CoFeTiZn (No. 47) by r²SCAN => interband ε2 (3 eV) 20, interband ε2 (5 eV) 7.4
CoNi3Sc2 (No. 166) by r²SCAN => volume 13 Å³/atom